First-principles data

Within r2SCAN on HSE06 geometries, a Hg dopant on a Hf site in monoclinic hafnium(IV) oxide in P2_1/c (charge -3, spin 1/2, about C1 symmetry) (remark: this charge is never the stable one) is found to have a net spin on all the Hf atoms of 0.11 electrons, a net spin on all the Hg atoms of 0.43 electrons and a net spin on all the O atoms of 0.46 electrons.
Within PBEsol on HSE06 geometries, a Sr dopant on a Hf site complexed with an O vacancy in hafnium zirconate (HfZrO4) in Pc (polar orthorhombic phase, Hf and Zr in alternate (001) planes, charge -1, spin 1/2, on the O site with 2 Hf and 1 Zr at a mean 2.11 Å, about C1 symmetry) is found to have a net spin on all the Hf atoms of 0.17 electrons, a net spin on all the O atoms of 0.32 electrons, a net spin on all the Sr atoms of 0.15 electrons and a net spin on all the Zr atoms of 0.36 electrons.